First-principles data

hydrogen-terminated silicon (111) with one Si-H bond per top-layer atom, etch step (*Si)3Si(OH) + H2O(g) + H2O(g) → (*Si)2Si(OH)2 + *SiH + H2O(g) (H2O breaking the Si-Si back bond, with a second H2O as the proton's relay), lateral cell size: 1.15 nm² by r2SCAN+rVV10 -> zero-point energy correction to the barrier relative to the adsorbed reactant -0.12 eV, vibrational zero-point correction to the saddle-point energy relative to the infinitely separated reactants 0.06 eV, ZPE contribution to E_coads of both molecules before reaction 0.19 eV, ZPVE term in ΔE_r (sep. reactants → sep. products) 0.01 eV
single-silanol-terminated (101) surface of α-cristobalite SiO2 with a hydroxyl density of 4.9 nm⁻², etch step (*O)3Si(NH2) + H2O(g) → (*O)2Si(NH2)(OH) + *OH (H2O breaking the Si-O back bond), lateral cell size: 1.63 nm² by r2SCAN+rVV10 -> zero-point energy correction to the barrier relative to the adsorbed reactant 0.00 eV, vibrational zero-point correction to the saddle-point energy relative to the infinitely separated reactants 0.10 eV, ZPE(adsorbed reactant state) − ZPE(separated reactants) 0.11 eV, vibrational zero-point correction to the product energy with respect to the infinitely separated reactants 0.13 eV